{"compound": "amorphous multicomponent oxide with In, Ga and Zn cations in a mole ratio of 1:4:1", "system": "O atom (bonded to 1 In, 1 Ga and 1 Zn; 2.52 Å from the defect) at an O vacancy (charge +2; the missing O was bonded to 2 In and 1 Ga; nearest metals In at 2.3 Å, Ga at 2.7 Å, In at 2.8 Å, Ga at 3.1 Å and Ga at 3.3 Å)", "method": "DFT (r2SCAN)", "remark": "such values missed their lab check; a learned potential made the glass; the sign means little, as η is near 1", "C_Q(¹⁷O) [MHz]": 4.40, "ηQ": 0.95}